Computed values

Within r²SCAN, S at the Cu(111)/Ta2N(0001) coincidence interface (trigonal Ta2N, Ta-terminated) (one solute atom per 0.72 nm², matched at 13:9 surface cells, rotated by 13.9°, Ta2N strained by -1.2% and -1.2%) (remark: this method missed its lab check; an idealized interface, with no sites tried inside the Ta2N; the conductor would break within itself first) is found to have a Rice-Wang change in work of separation per solute atom, solute on the Cu fracture surface (negative if embrittling) of -1.35 eV and a change in work of separation per unit area (solute on the Cu fracture surface) of -0.30 J m⁻². Within GGA-PBEsol, Pd impurity at the fcc-Cu Σ13(320)[001] STGB (one solute atom per 0.69 nm²) (remark: only its sign in r2SCAN was checked against measurements) is found to have a Rice-Wang ΔW_sep per solute, most favorable free-surface site on either side of the fracture (< 0 embrittling) of 0.28 eV. interstitial B at the coincidence interface of C54 TiSi2(001) with bcc Ta(110) (one solute atom per 1.18 nm², matched at 6:15 surface cells, rotated by 10.7°, Ta strained by 1.6% and 0.2%, with a the shortest axis and c the longest) was studied in RPBE (remark: the same calculation in r2SCAN missed its lab check; an idealized interface, with no sites tried inside the Ta; the conductor would break within itself first), where its Rice-Wang change in work of separation per solute atom, solute on the Ta fracture surface (negative if embrittling) equals -0.03 eV. Si substituting for Al at the coincidence interface of Al-terminated θ-CuAl2(001) with O-terminated α-quartz SiO2(0001) (one solute atom per 1.08 nm², matched at 3:5 surface cells, rotated by 15°, SiO2 strained by 3.5% and -0.4%) was studied in r²SCAN (remark: this method missed its lab check; an idealized interface, with no sites tried inside the SiO2; the partner has distorted; the fracture surfaces are metastable; the conductor would break within itself first; the bare oxygen-rich face may have a lower form), where its change in Griffith work of interfacial separation per solute atom (Rice-Wang, negative if embrittling), solute on the CuAl2 fracture surface equals 0.16 eV and its segregation-induced change in W_sep per unit area (solute staying on the CuAl2 fracture surface) equals 0.02 J m⁻².